Crystal & Symmetry & Functional & Result \\
\hline
SrNi$_2$Ga$_2$ & Fddd, orthorhombic & r2SCAN & crystal density 6.14 g/cc; decomposition energy ΔE$_d$ (compound minus competing phases) 30 meV/atom; cohesive energy of the solid 3.76 eV/atom; total DOS at the Fermi energy 0.52 per eV per atom \\
K$_2$AuGa & P4/nmm, tetragonal & r²SCAN+rVV10 & crystal density 4.04 g/cc; decomposition energy ΔE$_d$ (compound minus competing phases) 55 meV/atom; cohesive energy of the solid 2.36 eV/atom; total DOS at the Fermi energy 0.37 per eV per atom \\
NaTmS$_2$ & R$\bar{3}$m, rhombohedral & r²SCAN+rVV10 & crystal density 4.94 g/cc; decomposition energy ΔE$_d$ (compound minus competing phases) -179 meV/atom \\
YAgCd$_2$ & Cmcm, orthorhombic & r²SCAN+rVV10 & crystal density 7.94 g/cc; decomposition energy ΔE$_d$ (compound minus competing phases) 20 meV/atom; cohesive energy of the solid 2.84 eV/atom; total DOS at the Fermi energy 0.46 per eV per atom \\